Simulation summary

silver (Fm-3m, cubic) (in shear on (111) along [11-2], other stresses relaxed) was studied in DFT (r2SCAN), where its separation of the neighboring silver atoms pulled apart most when sheared to 14% strain equals 3.086 Å, its separation of the neighboring silver atoms pulled apart most when sheared to 17.5% strain equals 3.136 Å and its separation of the neighboring silver atoms pulled apart most when sheared to 21% strain equals 3.187 Å.